Simulation summary

Q: What does MACE-MPA-0 (machine-learned potential) give for W3Ge2Si4 in No. 12?
A: The compression modulus is 259 GPa.